Simulation summary

Crystal & Symmetry & System & Theory & Remark & Result \\
\hline
monoclinic In$_2$Ti$_2$O$_7$ & #12 & indium vacancy (VIn) & r2SCAN with HSE06 band edges & - & no. of unpaired e⁻ (charge -3) 0.00 \\
triclinic Ti$_2$O(PO$_4$)$_2$ & #2 & fluorine atom occupying an oxygen lattice site (FO), Wyckoff 2i, at 0.25 1.0 0.11 in direct coordinates & r2SCAN with HSE06 band edges & further charges may be stable & no. of unpaired e⁻ (charge +1) 0.00; no. of unpaired e⁻ (charge 0) 1 \\
rhombohedral LaSb$_5$O$_{12}$ & #166 & nitrogen atom occupying an oxygen lattice site (NO), 18h site at (0.13, 0.87, 0.72) & r2SCAN with HSE06 band edges & - & no. of unpaired e⁻ (charge +3) 0.00; no. of unpaired e⁻ (charge +1) 0.00; no. of unpaired e⁻ (charge 0) 1; no. of unpaired e⁻ (charge -1) 0.00 \\
cubic Cu$_6$SnWSe$_8$ & #216 & magnesium atom occupying a copper lattice site (MgCu) & r2SCAN with HSE06 band edges & further charges may be stable & no. of unpaired e⁻ (charge +1) 0.00; no. of unpaired e⁻ (charge 0) 1 \\
M-YTaO$_4$ & #15 & nitrogen atom occupying an oxygen lattice site (NO), 8f lattice site located at 0.24, 0.47, 0.21 & r2SCAN with HSE06 band edges & - & no. of unpaired e⁻ (charge +3) 0.00; no. of unpaired e⁻ (charge +2) 1; no. of unpaired e⁻ (charge +1) 0.00; no. of unpaired e⁻ (charge 0) 1; no. of unpaired e⁻ (charge -1) 0.00 \\
rhombohedral Ba$_2$MgC$_6$O$_6$N$_6$ & #148 & antisite barium on the magnesium sublattice (BaMg) & r2SCAN with HSE06 band edges & - & no. of unpaired e⁻ (charge +1) 1; no. of unpaired e⁻ (charge 0) 0.00 \\
tetragonal MgCd$_2$ZnSe$_4$ & #82 & nickel atom occupying a magnesium lattice site (NiMg) & r2SCAN+rVV10 with HSE06 band edges & - & no. of unpaired e⁻ (charge +1) 3; no. of unpaired e⁻ (charge 0) 2; no. of unpaired e⁻ (charge -1) 1 \\
monoclinic Mg$_2$HgTe$_3$ & #9 & magnesium vacancy (VMg), site 4a: 0.0 0.25 0.5 & r2SCAN+rVV10 with HSE06 band edges & further charges may be stable & no. of unpaired e⁻ (charge +2) 0.00; no. of unpaired e⁻ (charge -1) 1; no. of unpaired e⁻ (charge -2) 0.00 \\
GeNb2Te4 & P21/c & Br on Te's site, site 4e at 0.37 0.74 0.12 & r2SCAN+rVV10 with HSE06 band edges & - & no. of unpaired e⁻ (charge +1) 0.00; no. of unpaired e⁻ (charge 0) 1 \\
β-GeS$_2$ & #14 & germanium vacancy (VGe), crystallographic site 4e, x/a = 0.34, y/b = 0.5, z/c = 0.7 & r2SCAN+rVV10 with HSE06 band edges & further charges may be stable & no. of unpaired e⁻ (charge +2) 0.00; no. of unpaired e⁻ (charge +1) 1; no. of unpaired e⁻ (charge 0) 0.00; no. of unpaired e⁻ (charge -2) 0.00 \\
K4GeSe4 & P-43n & Cr on Ge's site, site 2a at 0 0 0 & r2SCAN+rVV10 with HSE06 band edges & - & no. of unpaired e⁻ (charge +1) 1; no. of unpaired e⁻ (charge 0) 2; no. of unpaired e⁻ (charge -1) 3 \\
orthorhombic Ca$_4$PdN$_2$ & #63 & calcium vacancy (VCa), 8f lattice site located at 0, 0.26, 0.6 & r2SCAN with HSE06 band edges & further charges may be stable & no. of unpaired e⁻ (charge +1) 1; no. of unpaired e⁻ (charge -1) 1 \\
orthorhombic CaGa$_2$Se$_4$ & #70 & calcium vacancy (VCa), Wyckoff 8b, (x, y, z) = (0.12, 0.12, 0.62) & r2SCAN with HSE06 band edges & - & no. of unpaired e⁻ (charge +2) 0.00; no. of unpaired e⁻ (charge 0) 0.00; no. of unpaired e⁻ (charge -1) 1; no. of unpaired e⁻ (charge -2) 0.00 \\
monoclinic K$_3$Cd$_2$SbO$_6$ & #12 & antisite potassium on the cadmium sublattice (KCd) & r2SCAN with HSE06 band edges & further charges may be stable & no. of unpaired e⁻ (charge 0) 1; no. of unpaired e⁻ (charge -1) 0.00 \\
Cs3LiTi7O16 & P1 & Al on Ti's site, site 1a at 0.2 0.1 0.62 & r2SCAN with HSE06 band edges & - & no. of unpaired e⁻ (charge +1) 0.00; no. of unpaired e⁻ (charge 0) 1; no. of unpaired e⁻ (charge -1) 0.00 \\
hexagonal NaBaPdH$_3$ & #194 & sodium vacancy (VNa) & r2SCAN with HSE06 band edges & - & no. of unpaired e⁻ (charge +1) 0.00; no. of unpaired e⁻ (charge 0) 1; no. of unpaired e⁻ (charge -1) 0.00 \\
zircon-type LuVO$_4$ & #141 & silicon atom occupying a vanadium lattice site (Si$_{\mathrm{V}}$) & r2SCAN with HSE06 band edges & further charges may be stable & no. of unpaired e⁻ (charge 0) 1; no. of unpaired e⁻ (charge -1) 0.00 \\
inverse spinel MgGa2O4 & Imma & Fe on Mg's site & r2SCAN with HSE06 band edges & - & no. of unpaired e⁻ (charge +3) 3; no. of unpaired e⁻ (charge +2) 2; no. of unpaired e⁻ (charge +1) 5; no. of unpaired e⁻ (charge 0) 4 \\
tetragonal LaAgOTe & #129 & antisite tellurium on the oxygen sublattice (TeO) & r2SCAN with HSE06 band edges & further charges may be stable & no. of unpaired e⁻ (charge +1) 1; no. of unpaired e⁻ (charge 0) 0.00; no. of unpaired e⁻ (charge -2) 0.00 \\
rhombohedral MgCdTeSe & #160 & indium atom occupying a cadmium lattice site (InCd) & r2SCAN+rVV10 with HSE06 band edges & - & no. of unpaired e⁻ (charge +1) 0.00; no. of unpaired e⁻ (charge 0) 1; no. of unpaired e⁻ (charge -1) 0.00 \\
monoclinic MgTi$_2$O$_2$(PO$_4$)$_2$ & #14 & oxygen vacancy (VO), crystallographic site 4e, x/a = 0.23, y/b = 0.16, z/c = 1.0 & r2SCAN with HSE06 band edges & further charges may be stable & no. of unpaired e⁻ (charge +2) 0.00; no. of unpaired e⁻ (charge +1) 1 \\
YAl$_{7}$N$_{8}$ & Cm, monoclinic & Mn replacing Y & r2SCAN with HSE06 band edges & Its formation energy is below zero at every Fermi level, so either the crystal takes up this defect in bulk, or a competing phase that would limit it isn't listed & no. of unpaired e⁻ (charge +2) 2; no. of unpaired e⁻ (charge +1) 3; no. of unpaired e⁻ (charge 0) 4; no. of unpaired e⁻ (charge -1) 5 \\
monoclinic Sr$_2$CaMoO$_6$ & #14 & lithium atom occupying a calcium lattice site (LiCa) & r2SCAN with HSE06 band edges & - & no. of unpaired e⁻ (charge +1) 0.00; no. of unpaired e⁻ (charge 0) 1; no. of unpaired e⁻ (charge -1) 0.00 \\
tetragonal Ba$_4$TiSb$_4$ & #137 & tantalum atom occupying a titanium lattice site (TaTi) & r2SCAN+rVV10 with HSE06 band edges & further charges may be stable & no. of unpaired e⁻ (charge +1) 0.00; no. of unpaired e⁻ (charge 0) 1 \\